Computed values

LAK on r²SCAN geometries run on amorphous gallium zinc oxide with an atomic Ga:Zn ratio of 1:5, O atom (bonded to 1 Ga and 3 Zn; 2.85 Å from the defect) at an O vacancy holding one H (charge +1; as H on metal; the missing O was bonded to 1 Ga and 3 Zn; nearest metals Ga at 1.7 Å, Zn at 2.0 Å, Zn at 2.3 Å, Zn at 2.4 Å and Zn at 3.4 Å) (remark: such values missed their lab check; a learned potential made the glass) finished: ¹⁷O quadrupole coupling constant (C_Q) = 3.01 MHz
HSE06 on r²SCAN+rVV10 geometries run on Hf0.5Zr0.5O2:Ba (Pca2₁, 3.12% cation-site substitution, 1.56% of O sites vacant for charge balance), (111) film at +2% biaxial strain, one quasi-random Zr16Hf15BaO63 cell, uniform polarization reversal with the polar and spacer layers swapping roles (remark: another path to the same state is lower) finished: calculated energy band gap (at the transition state) = 5.5 eV
r²SCAN on HSE06 geometries run on rutile SnO2 (P42/mnm), F on O's site next to Zn on Sn's site, charge 0, spin 1/2, about Cs symmetry, nucleus: Sn with 6 O at 2.01 to 2.08 Å, 4.71 Å from the atom with the most spin finished: integrated spin magnetization in the atom's Voronoi volume = -0.001 electrons
r²SCAN ΔSCF on r²SCAN+rVV10 geometries run on (101) face of alpha-cristobalite SiO2 carrying 4.9 hydroxyls per square nanometre as single silanols, Mn atom (in HMnO; bonded to O, and to 2 O of the surface) of the adsorbed product of the step O-Mn(EtCp)* + H2O → O-Mn(OH)* + EtCpH (earlier: Mn(EtCp)2 binds at O-H and loses EtCp as EtCpH), coverage 0.61 per nm² (remark: not checked against measurements; the product may have lower forms; less sure, as electrons probably drifted into a level that the hole pulls down; about the mean of a spin-split line; less sure for a transition metal in a compound) finished: core-level Mn 2p3/2 binding-energy shift (relative to Mn bonded to 8 C in gaseous Mn(MeCp)(CO)3) = 1.89 eV, final-state (screening) part of the Mn 2p3/2 shift (relative to Mn bonded to 8 C in gaseous Mn(MeCp)(CO)3) = 1.89 eV
r²SCAN+rVV10 run on W(110)/Al0.67Sc0.33N(0001)/Mo(110) capacitor, listed top to bottom, with wurtzite Al0.67Sc0.33N, short-circuited, 8 cation planes thick, ordered alloy with zigzag chains of the rarer cation, bcc Mo and bcc W strained to fit the film, abrupt single-domain model, at the bottom electrode (remark: this method missed its lab check; includes any change in the interface's bonding) finished: change in the interfacial barrier EC − EF on ferroelectric switching (P away from minus toward the electrode) = -0.32 eV, effective screening length = -0.013 Å
harmonic transition-state theory on rev-vdW-DF2 run on cleavage of SiCl4* into SiCl3* and Cl* on the (100) face of Co/Si-terminated CoSi predosed with 1.3 iPr-amd per square nanometre, 1.56 nm² cell, iPr-amd: N,N'-diisopropylacetamidinate (remark: this method missed its lab check on clean surfaces' barriers; any barrier to entering the layer is left out; DFT didn't follow the whole path; may be too fast, as any rise to the separated fragments isn't counted) finished: log₁₀ of the reaction probability per gas-surface collision at 300 °C, without blocking by the layer = -4.1
HISS run on Cu on Ga's site near the interface of amorphous Al2O3 on amorphous InGa3Zn2O8, 0.4 Å into the amorphous InGa3Zn2O8 from interface 1, at a site bonded to 4 O (remark: one site in one model; includes a wider rearrangement of the stack; involves a charge at which the stack's own anions bond to each other; not converged with the cell's size; an unsure charge correction; a broken-symmetry spin state; its depth differs with its charge) finished: (+4/-1) charge transition level above the VBM of amorphous InGa3Zn2O8 = 1.91 eV
HSE06 ΔSCF on r²SCAN geometries run on In2O3 in the amorphous state, O atom (neighbours In at 2.08 Å (which has 5 O), In at 2.20 Å (6 O), In at 2.29 Å (5 O), In at 2.45 Å (6 O); 2.32 Å from the defect) at an O vacancy (charge +2; the missing O was bonded to 4 In; nearest metals In at 2.5 Å, In at 2.5 Å, In at 2.5 Å, In at 2.7 Å and In at 3.5 Å) (remark: not checked against measurements; a learned potential made the glass; without the cell's charged background, about 0.2 eV higher per unit of positive charge) finished: ΔEB(O 1s) with respect to the pristine-film O average = 0.11 eV